PW91 gives SnSi4C5 (P3m1) (+1.12% shear strain between [1-100] and [11-20]) a theoretical minimum direct energy gap of 2.535 eV.